DFT results

With transition-state theory on rev-vdW-DF2//r2SCAN+rVV10, we obtain for the reaction RuCpEt(CO)2 → Ru(C5H5)Et(CO)* + CO* (RuCpEt(CO)2 = dicarbonyl(cyclopentadienyl)(ethyl)ruthenium) on clean ruthenium (0001) surface (1.01 nm² slab cell, gas phase at 10 Pa) (remark: this method missed its lab check on sticking probabilities) a log10 of the rate constant of the reaction from the adsorbed state in s⁻¹ (250 °C) of 12.5.

Calculations on a surface O atom (bonded to Hf, and to S of the adsorbate; accepting an H bond from O; 0.2 Å above the adsorbate-free surface's top heavy atom) beside reacted SOCl2 (split into ClOS (on Hf and O) and Cl (on Hf)) on hydroxylated (1̄11) face of monoclinic-phase HfO₂ bearing 2.3 terminal and 2.3 bridging OH groups per square nanometer (adsorbed at an areal density of 0.76/nm²) with r2SCAN on r2SCAN+rVV10 geometries (remark: other products may be lower) yield a Bader charge of O (ground state) of -1.32 e and a Bader charge of O (with the core hole, counting its charge) of -0.79 e.

Calculations on a vacancy of O next to a vacancy of O in Si2N2O (space group Cmc21) (charge -1, spin 1/2, about Cs symmetry, nucleus: Si with 1 O at 1.64 Å and 3 N at 1.72 to 1.73 Å, 3.07 Å from the atom with the most spin, mean of 2 alike) with HSE06 hybrid DFT (remark: the isotropic part lacks core polarization) yield an isotropic ²⁹Si hyperfine coupling a of -58.1 MHz and an axial ²⁹Si hyperfine coupling b (A∥ = a + 2b) of -2.32 MHz.

With r2SCAN meta-GGA, we obtain for aluminum substituting for silicon in beta-Si₃N₄ (lowest-energy configuration for each charge state) (remark: the supercell may bias an open shell's anisotropy; not checked against measurements) a lowest principal value of the elastic dipole (positive if it expands the crystal) (charge 0) of 5.5 eV, a middle principal value of the elastic dipole (positive if it expands the crystal) (charge 0) of 7.1 eV and a highest principal value of the elastic dipole (positive if it expands the crystal) (charge 0) of 9.9 eV.

Calculations on osmium substituting for gallium in monoclinic InGaZnO₄ (space group P2/m, monoclinic) (Ga and Zn ordered in rows, charge +3, spin 1, about Cs symmetry, nucleus: Zn with 4 O at 1.91 to 2.10 Å, 3.32 Å from the atom with the most spin, mean of 2 alike) with r2SCAN on HSE06 geometries yield a quadrupole coupling eQVzz/h of ⁶⁷Zn of 19.3 MHz and a net spin on the atom (in its Voronoi cell) of 0.007 electrons.

Calculations on the gas-phase dissociative ionization e⁻ + GeH3(NMe2) → GeH3 + NMe2⁺ + 2 e⁻ with ωB97M-V//ωB97X-D3(BJ) (remark: not checked against measurements; a ground state's spin is unsure; the ion is taken intact, though it has a lower isomer) yield a thermochemical threshold energy at 0 K of 11.80 eV.

Calculations on a surface Al atom (bonded to 6 O, and to Si of the adsorbate; 1.2 Å below the adsorbate-free surface's top heavy atom) beside reacted SiBr4 (split into Br3Si (on Al and O) and Br (on Al)) on clean (0001)-oriented α-Al₂O₃ surface (adsorbed at an areal density of 0.73/nm²) with HSE06 ΔSCF on r2SCAN+rVV10 geometries (remark: its lab check passed, but had no case like this; its calibration, in a metal, may not carry over; other products may be lower) yield a core-level Al 2p3/2 binding energy (from the vacuum level of the adsorbate-free surface, calibrated to one measured line) of 79.05 eV.

With HSE06 ΔSCF on r2SCAN geometries, we obtain for an O atom (of a hydroxyl; neighbours Ga at 1.84 Å (which has 4 O), In at 2.17 Å (6 O); H at 0.997 Å; 1.0 Å from the defect) at interstitial H (charge +1; as a hydroxyl; nearest metals Zn at 2.4 Å, Ga at 2.4 Å, In at 2.7 Å, Zn at 3.1 Å and In at 3.1 Å) in a-In–Ga–Zn–O with cation ratio In:Ga:Zn = 1:3:2 (remark: a learned potential made the glass; without the cell's charged background, about 0.2 eV higher per unit of positive charge) a core-level O 1s binding-energy shift (relative to its element's mean in the defect-free film) of 1.24 eV.

Calculations on the gas-phase reaction [Sb(OH)3]2 → 2 Sb(OH)3 with ωB97M-V//PBE0-D3(BJ) (remark: not checked against measurements) yield a dissociation enthalpy at 298 K of 69.5 kJ/mol, a Gibbs energy of reaction at 298 K and 1 bar of 6 kJ/mol, a Gibbs energy of reaction at 500 K and 1 bar of -38 kJ/mol and a Gibbs energy of reaction at 700 K and 1 bar of -81 kJ/mol.

With r2SCAN-D4/SMD//B3LYP-D4, we obtain for the conversion of In(OH)₂(OInF(OH)(H₂O))(H₂O) into InF₂(OH)(H₂O) and In(OH)₃(H₂O) by reaction with HF in water (un-ionized molecules at 1 M in pure water, without explicit solvation) (remark: checked against only a few measurements; the continuum hydrates HF too weakly) a Gibbs energy of reaction at 25 °C of 3.9 kJ/mol.

Calculations on the aqueous cleavage of the Si-O bond of Si(NH2)(OH)2-OSiH3 (a cluster model of silicon oxynitride) by HF (3 further explicit waters, etchant at 1 mol/L, associative path) with PBE0-D3(BJ)/SMD//B3LYP-D4 (remark: this method missed its lab check; probably overstates the barrier, as another protonated group would leave first) yield a Gibbs energy barrier at 25 °C (largest rise from the reactants or any minimum reached first) of 73.9 kJ/mol and a log10 of the Eyring rate per bond in s⁻¹ (25 °C, 1 mol/L of etchant) of -0.1.

Calculations on the gas-phase reaction MoI3 → MoI2 + I with a collision-limit estimate on ωB97M-V//PBE0-D3(BJ) (remark: not checked against measurements) yield a log10 of an upper bound on the high-pressure rate constant in s⁻¹ (200 °C) of -8.3, a log10 of an upper bound on the high-pressure rate constant in s⁻¹ (300 °C) of -3.9 and a log10 of an upper bound on the high-pressure rate constant in s⁻¹ (400 °C) of -0.8.

With HSE06 ΔSCF on r2SCAN+rVV10 geometries, we obtain for a C atom (in CH3; bonded to 3 H, and to Si of the surface) of reacted AlMe3 (split into C2H6Al (on O) and CH3 (on Si)) on amorphous SiO2 with 4.1 OH per nm² (coverage 0.69 per nm²) (remark: its lab check passed, but had no case like this; one small patch, and a learned potential made the glass; the surface is metastable, as it has a lower form; other products may be lower) a core-level C 1s binding energy (from the vacuum level of the adsorbate-free surface, calibrated to one measured line) of 290.62 eV.

With RPBE//r2SCAN+rVV10, we obtain for the reaction NH2* → NH* + H* (decomposition of an adsorbed fragment; the group's H moves to a surface N atom that is three or more bonds from its site, and its N atom bonds to a surface Ga atom that is two bonds from its site) at two bonded surface atoms (Ga-NH2 and N-H) on GaN (101̄0) surface, otherwise clean (A = 1.32 nm² per surface cell) (remark: r2SCAN+rVV10 missed its lab check on barriers) an activation barrier (from an intermediate) of 1.52 eV and a reverse barrier of 1.15 eV.

Calculations on the etch step *IrBr + *Br → IrBr2(g) (the Ir is an adatom, and takes Br from the terrace) on Ir(111) with 3.9 Br per nm² on its terrace (1.02 nm² cell) with rev-vdW-DF2//r2SCAN+rVV10 (remark: not checked against measurements; its electronic state is in doubt) yield an activation barrier of 0.04 eV and a reverse barrier (from the adsorbed products) of 0.15 eV.

Calculations on subsurface C_i in PtSi(011) (Si termination) (axes b < a < c, 1.3 C atoms/nm², most stable site up to 2.37 Å deep) with rev-vdW-DF2 (remark: this method missed its lab check on pure metals; a host atom moved far off its site) yield an absorption energy (C taken from gaseous CH4 minus 2 H2, negative if exothermic) of 4.05 eV and an energy relative to C on the surface of 0.69 eV.